Simulation summary

intermetallic NiPtAl₂ (P4/mmm) by r2SCAN → real part of the dielectric function at 633 nm -0.71, dielectric loss factor ε″ at 633 nm wavelength 8.3
intermetallic Hf₂NbSn (P4/mmm) by r2SCAN → real part of the dielectric function at 633 nm 4.9, dielectric loss factor ε″ at 633 nm wavelength 18
intermetallic CrFe₂Ir (I4/mmm) by r2SCAN → real part of the dielectric function at 633 nm 4.8, dielectric loss factor ε″ at 633 nm wavelength 30
ThSi (Pnma) by r2SCAN → real part of the dielectric function at 633 nm -2.4, dielectric loss factor ε″ at 633 nm wavelength 21
barium tungsten nitride Ba₂W₂N₅ (C2/m) by r2SCAN → real part of the dielectric function at 633 nm 9.0, dielectric loss factor ε″ at 633 nm wavelength 4.0
SrCa2 (P4/nmm) by r2SCAN → real part of the dielectric function at 633 nm -8.3, dielectric loss factor ε″ at 633 nm wavelength 5.0
lanthanum molybdenum nitride La₃Mo₂N₆ (I4/mmm) by r2SCAN → real part of the dielectric function at 633 nm 4.0, dielectric loss factor ε″ at 633 nm wavelength 3.2
zirconium gallium nitride Zr₄GaN₂ (Cmcm) by r2SCAN → real part of the dielectric function at 633 nm 1.4, dielectric loss factor ε″ at 633 nm wavelength 17
intermetallic Pd₈Au₂Al (C2/m) by r2SCAN → real part of the dielectric function at 633 nm -11, dielectric loss factor ε″ at 633 nm wavelength 19
barium gold tin antimonide BaAu₄SnSb₂ (P4/mmm) by r2SCAN+rVV10 → real part of the dielectric function at 633 nm -3.8, dielectric loss factor ε″ at 633 nm wavelength 25
barium nitride BaN (C2/m) by r2SCAN+rVV10 → real part of the dielectric function at 633 nm 1.2, dielectric loss factor ε″ at 633 nm wavelength 3.2
intermetallic LaSn₄ (Imma) by r2SCAN → real part of the dielectric function at 633 nm -17, dielectric loss factor ε″ at 633 nm wavelength 23
intermetallic CaMgGa (Pmmn) by r2SCAN → real part of the dielectric function at 633 nm -12, dielectric loss factor ε″ at 633 nm wavelength 29
intermetallic Sc₃Cu₄Zn₂ (C2/m) by r2SCAN → real part of the dielectric function at 633 nm -7.0, dielectric loss factor ε″ at 633 nm wavelength 13
yttrium cobalt tin carbide YCo₂SnC (Cmcm) by r2SCAN → real part of the dielectric function at 633 nm 0.98, dielectric loss factor ε″ at 633 nm wavelength 19
CaAcZn2 (Fm-3m) by r2SCAN → real part of the dielectric function at 633 nm -3.3, dielectric loss factor ε″ at 633 nm wavelength 21